PBEsol on r2SCAN+rVV10 geometries run on 6-cation-layer unsupported (101) slab of anatase TiO2 (space group I41/amd), 2×1 lateral cell (39 Å²), no adsorbates, 2 substitutional Lu at Ti sites and 1 V_O, dopants in the subsurface cation layer (remark: not checked against measurements) finished: solution energy (taking up bixbyite Lu2O3 and giving off rutile TiO2) = 1.020 eV per Lu, vacuum-level step change ΔΔE_vac (doped minus undoped, dopant side minus opposite side) = -0.33 eV
r2SCAN+rVV10 run on substrate-free film of 7 cation layers cut parallel to (0001) from a wurtzite-type AlN crystal (P63mc), p(2×2), +P face capped with 3 OH⁻ and −P face with 3 H⁺, 1 Lu on Al sites per 33 Å², dopants in the central layers (remark: not checked against measurements) finished: solution energy (taking up rock-salt LuN and giving off wurtzite AlN) = 2.084 eV per Lu
r2SCAN+rVV10 run on a free-standing (001) film of 6 cation layers cut from monoclinic (P21/c) Hf0.5Zr0.5O2, Hf and Zr in alternate planes, 2×1 cell, bare, doped with 2 Lu for Hf and 1 O vacancy per 53 Å² cell, dopants in the second cation layer at the face with the lower vacuum level before doping (remark: not checked against measurements) finished: Lu substitution energy, bixbyite-structure Lu2O3 consumed and monoclinic HfO2 produced = 0.485 eV per Lu, doping-induced shift in the vacuum-level offset (high-E_vac side minus low-E_vac side, as assigned before doping) = -0.60 eV
r2SCAN+rVV10 run on a free-standing (001) film of 6 cation layers cut from polar orthorhombic (Pca21) ZrO2, polar axis c, 1×2 cell, with 2 × (OH⁻ added on the positive face and H⁺ added on the negative face), doped with 2 Lu for Zr and 1 O vacancy per 53 Å² cell, dopants in the middle layers (remark: not checked against measurements; the doped film is only metastable; includes a rearrangement of a face) finished: Lu substitution energy, bixbyite-structure Lu2O3 consumed and monoclinic ZrO2 produced = -0.016 eV per Lu